DFT results

r2SCAN+rVV10 run on unsupported 3-cation-layer Hf0.5Zr0.5O2 (-111) slab cleaved from the monoclinic P21/c phase, layered order with Hf and Zr each on every other plane, no surface passivation (remark: not checked against measurements) finished: mean cation Bader charge in cation layer 1 (counted from the surface, mean of both faces) = 2.63 e, mean cation Bader charge in cation layer 2 (counted from the surface, mean of both faces) = 2.67 e